DFT results

## ligand redistribution Ga(CH3)3(g) + SiH2I2(g) → Ga(CH3)2I(g) + SiH2ICH3(g)
ωB97M-V//ωB97X-D3(BJ) results
remark: not checked against measurements
activation enthalpy at 298 K (from separated reactants, singlet path): 87.2 kJ/mol